Computed values

| compound | space group | theory | result |
|---|---|---|---|
| ZnPdIrTi | I-4m2, #119 | DFT-r2SCAN | mean atoms-in-molecules (AIM) charge on Ti 1.57 e; mean atoms-in-molecules (AIM) charge on Ir -1.26 e; mean atoms-in-molecules (AIM) charge on Pd -0.65 e; mean atoms-in-molecules (AIM) charge on Zn 0.34 e |
| Hg2SICl | C2/m, #12 | r²SCAN+rVV10 | electron effective mass m* 0.29 mₑ |
| La12Fe6Ga | Im-3 | DFT-r2SCAN | shortest Fe–Fe bond length 2.23 angstrom; NN La–Fe separation 2.90 angstrom; NN La–Ga separation 3.63 angstrom |
| Pt8YLa3 | R3m, #160 | DFT-r2SCAN | Drude plasma frequency 2.82 eV; rms band velocity at the Fermi level 4.70 ×10⁵ m/s; interconnect figure of merit ρλ 29.9 ×10⁻¹⁶ Ω m²; ħω_p,min 2.67 eV; maximum plasma frequency 2.89 eV; product of bulk resistivity and mean free path (ρ_0λ) along the optimal axis 28.6 ×10⁻¹⁶ Ω m² |
| Ni5CrAs | P4/mmm, #123 | DFT-r2SCAN | average Bader volume of Cr 10.0 Å3; average Bader volume of Ni 11.7 Å3; average Bader volume of As 15.1 Å3 |
| Zr3Ta2Ge3 | P63/mcm | DFT-r2SCAN | interband imaginary permittivity ε″ at 3 eV 14; interband imaginary permittivity ε″ at 5 eV 11 |
| InAu3Mg4Sr2 | P-4m2, #115 | DFT-r2SCAN | wavelength of the reflectance dip 720 nm; dip reflectance 74 % |
| GaFe5Sc2B2 | P4/mbm, #127 | DFT-r2SCAN | heat of formation -0.23 eV/atom |